Si3H8 adsorbed on Si-terminated NbSi2(10-12) precovered with 9.1 Cl per nm² (1.53 nm² cell) was studied in rev-vdW-DF2 (remark: the surface itself rearranges; an adsorbed state may be short-lived; it may split as it lands; the layer has a lower arrangement that the search missed; the search may have missed a lower arrangement of the layer; may include a further rebuilding of the surface), where its maximum Si–H bond distance in the adsorbate equals 1.50 Å and its length of the Si–Si bond in the adsorbed state equals 2.35 Å.
Within rev-vdW-DF2, SiH4 adsorbed on Si-terminated PtSi(011) (axes b < a < c) precovered with 4.4 PF3 per nm² (lateral cell area: 1.58 nm²) (remark: the layer rearranges into a lower form than its reference; the search may have missed a lower arrangement of the layer) is found to have a maximum Si–H bond distance in the adsorbate of 1.50 Å.
Within rev-vdW-DF2, SiH$_{2}$C(CH$_{3}$)(NCH$_{3}$)$_{2}$ adsorbed on the NiSi (010) facet terminated by nickel and silicon (b axis shortest, c axis longest) is found to have a maximum Si–H bond distance in the adsorbate of 1.61 Å.